Calculated properties

Q: What does DFT-r2SCAN give for Mn2SiB2 (space group Cmmm, No. 65)?
A: The volume-specific absorption cross-section σ_abs/V of a small sphere in H₂O (400–700 nm) is 15 μm²/μm³ and the volume-specific absorption cross-section σ_abs/V of a small sphere in H₂O (700–1350 nm) is 5.2 μm²/μm³.